DFT results

HgTl₂PbBr₄ (space group C2/m), -0.75% biaxial strain in the (010) plane by SCAN0 -> calculated direct band gap 3.780 eV
post-perovskite magnesium metasilicate, +2% uniaxial strain along [010] by RS-DDH -> calculated direct band gap 8.094 eV; vs experiment: unstrained MgSiO3 (enstatite, Pbca): band gap 8.8 eV (300 K, normal-incidence specular reflectance)
ordered Cd₀.₇₅Zn₀.₂₅Se₀.₇₅Te₀.₂₅ (space group Pm) by r2SCAN+SOC -> calculated direct band gap 0.978 eV
Ag2ZnTiS4 (space group I-4) by GGA-PBEsol -> calculated direct band gap 1.408 eV
gallium(III) chloride (space group P1̄), at 1.5 GPa by HSE06+D3 -> calculated direct band gap 5.445 eV
CuInSiTe₄ (space group I4̄) by HSE -> calculated direct band gap 1.945 eV, directional harmonic mean hole mass ⟨1/m_h*⟩⁻¹ 0.295 m_0
MoSiGe (space group P3₂12) by HISS -> calculated direct band gap 1.177 eV
Tl₂PdHgBr₆ (space group C2/m) by HSE -> calculated direct band gap 2.548 eV
CaSnF6 (space group P312), at 8 GPa by GLLB-SC -> calculated direct band gap 10.22 eV
ordered Ta₀.₇₅Nb₀.₂₅CoGe (space group P4̄3m), -0.5% uniaxial strain along [110] by HSE -> calculated direct band gap 1.987 eV, E_strained − E_unstrained 0.353 meV atom⁻¹, σ (uniaxial, tension positive) -1.510 GPa
Ba₂CaF₆ (space group Immm) by HSE -> calculated direct band gap 8.716 eV
RbLiCd₃O₄ (space group Cm) by HSE -> calculated direct band gap 2.089 eV
MgCd₂SeTe₂ (space group Cm) by HSE -> calculated direct band gap 1.917 eV
indium orthoniobate (space group Pnc2), +2.4% biaxial strain in the (001) plane by DD-r2SCANH -> calculated direct band gap 5.344 eV
NaCl-type strontia, +1% uniaxial strain along [110], other dimensions held by mBJ -> calculated direct band gap 4.984 eV; vs experiment: unstrained SrO (NaCl structure, Fm-3m): smallest direct gap 5.79 eV (2 K, at X)
Mg₂HgZn₃Te₆ (space group P3m1) by TASK -> calculated direct band gap 1.569 eV
LiLaS₂ (space group R3̄m) by PBE0-1/3 -> calculated direct band gap 4.956 eV
galena (lead sulphide) by HSE -> calculated direct band gap 0.864 eV; vs experiment: smallest direct gap 0.41 eV (rocksalt, 300 K, direct)
thortveitite (Sc2Si2O7) (space group C2/m), -1.5% biaxial strain in the (100) plane by mBEEF -> calculated direct band gap 5.228 eV
CuAlSTe (space group I2₁2₁2₁) by revM11 -> calculated direct band gap 6.403 eV
CaAl2SnO6 (space group R3) by GGA-PBEsol -> calculated direct band gap 2.718 eV
wurtzite GaN (space group P63mc), +2.4% uniaxial strain along [11-20] by DD-r2SCANH -> calculated direct band gap 3.380 eV; vs experiment: unstrained GaN (hexagonal, P63mc): band gap 3.4 eV
lanthanum(III) oxide (space group R3̄c) by HSE -> calculated direct band gap 5.552 eV; vs experiment: La2O3 (C-form, Ia-3): optical gap 5.6 eV (film, onset of strong absorption, UV absorption edge)
PbSn₃Te₄ (space group Cmmm) by HSE -> calculated direct band gap 0.302 eV